Calculated properties

[rSCAN] HfMoSe3Te (P3m1), sheared by +3.38% between the [11-20] and [0001] axes: density of states within about 0.2 eV of the Fermi energy = 0.284 states/eV per atom